DFT results

[PBE] Co3NiSi8 (space group Pmmm), Ga_{Si} center (next to 4 Co), 1 out of 16: substitution energy E_sub = 0.62 eV
[PET-OMat-S (machine-learned potential)] In2GaAlSb4 (space group R3m), Si substituting for Ga, 1 in 4: substitution energy E_sub = 1.05 eV
[PBE] Ga3Te2Se (space group C2/m), Fe_{Ga} center (next to 1 Ga, 2 Se and 1 Te), 1 out of 18 (remark: doubtful: it includes the strain energy of another functional's geometry): substitution energy E_sub = 2.19 eV
[LDA] GaAl6P7 (space group Cm), Hg_{Al} center (site 3 of 6), 1 out of 18 (remark: doubtful: it includes the strain energy of another functional's geometry): substitution energy E_sub = 1.86 eV
[PET-OMat-S (machine-learned potential)] YNi5 (space group P6/mmm), Sr substituting for Y, 1 in 6: substitution energy E_sub = 1.92 eV
[PBE+D3(BJ)] Ga2TeSe (space group R3m), Sn_{Ga} center (next to 1 Ga and 3 Se), 1 out of 14 (remark: doubtful): substitution energy E_sub = 1.00 eV
[PBEsol] AlGa3P4 (space group P-43m), Cd_{Al} center, 1 out of 4 (remark: doubtful): substitution energy E_sub = 1.85 eV
[LDA] In4AsN3 (space group P-43m), P substituting for N, 1 in 12 (remark: doubtful: it includes the strain energy of another functional's geometry): substitution energy E_sub = -0.24 eV
[PBE] Al5Sb4Bi (space group I-4m2), Sn_{Bi} center, 1 out of 5 (remark: doubtful): substitution energy E_sub = 0.58 eV
[PBE] CaCuF4 (space group I4/mcm), O_{F} center, 1 out of 16: substitution energy E_sub = 3.11 eV
[SevenNet-0 (machine-learned potential)] MnNi3Al2 (space group P4/mmm), Ga substituting for Ni (next to 8 Al), 1 in 12: substitution energy E_sub = 1.53 eV
[SevenNet-0+D3(BJ) (machine-learned potential)] In3GaTe2Se2 (space group P3m1), P_{Se} center (next to 3 Ga), 1 out of 8: substitution energy E_sub = 1.00 eV